Simulation summary

We ran rev-vdW-DF2//r²SCAN+rVV10 on the reaction O-Ge(OEt)3* + Sb(SiMe3)3 → O-Ge(OEt)2(Sb(SiMe3)2)* + SiMe3(OEt) (ligand swap with a co-reactant; following O-H* + Ge(OEt)4 → O-Ge(OEt)3* + EtOH; the grafted Ge is bonded to one O of the surface) on alpha-cristobalite SiO2 (101) surface, single silanol coverage 4.9 /nm² (lateral cell area of 1.63 nm²) (remark: not checked against measurements) and found that its activation energy from the adsorbed state is 1.14 eV, its saddle-point energy relative to the separated reactants is 0.48 eV, its reverse activation energy from the adsorbed products is 2.34 eV and its maximum uphill energy along the full pathway through desorption, from any state to any later one is 1.14 eV.